Compound, Symmetry, System, Functional, Remark, Result
Si–Ge bond cleavage in SiH2(GeH3)-GeH3 (a cluster model of SiGe) by HF2⁻ in aqueous solution, -, "explicit solvation by 3 further H2O, 1 mol dm⁻³ etchant, by an associative mechanism", LC-ωPBE-D3(BJ)/SMD//B3LYP-D4, this method missed its lab check, "ΔG(TS4) vs. separated reactants (2 H transfers, 25 °C) 96.7 kJ mol⁻¹; G(product complex) − G(separated reactants) at 25 °C -37.7 kJ mol⁻¹"
the gas-phase dissociation WF5(SH) → WF5 + SH, -, -, PBE0-D3(BJ)//ωB97X-D3(BJ), not checked against measurements, D_0 2.37 eV
the aqueous equilibrium [Ba(H2O)9]²⁺ ⇌ [Ba(OH)(H2O)7]⁺ + H2O + H⁺, -, -, LC-ωPBE-D3(BJ)/SMD//B3LYP-D4 with no outer waters and a literature proton hydration energy, the same calculation in ωB97M-V/SMD missed its lab check; the method's mean absolute error on like measurements is 4.1 log units, acidity constant pK_a at 25 °C 16.8
ZnTe, F-43m, Hf on Zn's site, r2SCAN+rVV10 with HSE06 band edges, "spin-orbit coupling matters here, and is left out; less sure for a partly filled d or f shell", double donor level (+2/+1) above E_v 1.00 eV; double donor level (+2/+1) below E_c 1.32 eV; donor level (+1/0) above E_v 1.59 eV; donor level (+1/0) below E_c 0.74 eV
adsorbed layer of H atoms on Co/Si-terminated CoSi(100), -, 1.17 nm² surface supercell, RPBE//rev-vdW-DF2, not checked against measurements, "E_f per adsorbate at 20.5 nm⁻² (average, referenced to H2(g)) 0.01 eV"
LaRu2Ge2, I4/mmm, r2SCAN structure, r2SCAN + spin-orbit coupling + Boltzmann transport with a constant mean free path, the same calculation in r2SCAN missed its lab check; so anisotropic that a polycrystal's value can lie far from the mean, ordinary Hall coefficient R_0 at 295 K in a weak field parallel to a (negative for electron-like carriers) 2.64 ×10⁻¹⁰ m³/C; initial slope dρ_H/dB of the ordinary Hall resistivity at 295 K for B ∥ c (negative if electron-like) 3.05 ×10⁻¹⁰ m³/C; orientationally averaged weak-field ordinary Hall coefficient at 295 K 2.77 ×10⁻¹⁰ m³/C
ScF3(100) at its sixfold site, -, "reaction Sc* + 3 F* + 2 Al(CH3)3(g) → Sc vacancy + ScF(CH3)2(g) + 2 AlF(CH3)2(g) at a top Sc atom (originally bonded to 6 F), 1.62 nm² cell", ωB97M-V//r2SCAN+rVV10, r2SCAN+rVV10 missed its lab check on which materials etch; includes a rearrangement of the surface; the vacancy's form may be peculiar to r2SCAN+rVV10, ΔE_rxn per atom removed (overall reaction) 5.58 eV
low-density amorphous InGaZnO4 (4.75 g/cm³), -, "In atom (bonded to 4 O; to 5 O without the defect; 2.51 Å from the defect) at an O vacancy holding one H (charge +1; as H on metal; the missing O was bonded to 2 In and 1 Zn; nearest metals In at 2.1 Å, Zn at 2.5 Å, In at 2.6 Å, Zn at 2.9 Å and Zn at 3.7 Å)", DFT-r2SCAN, "such values missed their lab check, which had only other elements; a learned potential made the glass", ¹¹⁵In NMR quadrupolar coupling parameter C_Q -332 MHz; electric-field-gradient (EFG) asymmetry η 0.80